First-principles data

crystal  case  method  remark  quadrupole coupling C_Q of ¹⁷O [MHz]
a-InGaZnO4  O atom (bonded to 1 In, 1 Ga and 1 Zn; to 1 In, 2 Ga and 1 Zn without the defect; 2.74 Å from the defect) at an O vacancy (charge +2; the missing O was bonded to 1 Ga and 2 Zn; nearest metals Zn at 2.0 Å, Zn at 2.0 Å, Ga at 2.6 Å, Ga at 2.9 Å and In at 3.7 Å)  LAK on r2SCAN geometries  such values missed their lab check; a learned potential made the glass; includes a lasting rearrangement of the glass  3.83